Calculated properties

Sr2Au3ZnSn4 [P-4m2]; DFT-r2SCAN; N_4d(EF) of Sr in states/(eV·Sr atom): 0.26; N_5d(EF) of Au in states/(eV·Au atom): 0.094; N_3d(EF) of Zn in states/(eV·Zn atom): 0.010; N_5s(EF) of Sn in states/(eV·Sn atom): 0.056; N_5p(EF) of Sn in states/(eV·Sn atom): 0.44
monoclinic Nb3Pt4Ga2 intermetallic [C2/m, No. 12]; DFT-r2SCAN; DOS(EF) (with SOC): 0.33 per eV per atom